Computed values

Task: estimate the r2SCAN+rVV10 result for BiGaRbH (space group P3m1).
Answer: E_f -0.3 eV per atom

Q: What does DFT (r2SCAN) give for BiLaBa2O6 (space group I4/m)?
A: The E_f is -2.6 eV per atom.